## Th5Rh2 (C2/c), (11-1) surface
r²SCAN results
work function Φ: 3.23 eV

## Lu2CoAl4Si2 (I4/mmm), (001) surface, no spin
r²SCAN results
work function Φ: 2.89 eV

## alpha-Mg(0001) surface
r²SCAN results
work function Φ: 3.81 eV
measured: work function = 3.86 eV (hcp, (0001) face)

## Mn2Fe3Ge (I41/amd), (112) surface
r²SCAN results
work function Φ: 3.86 eV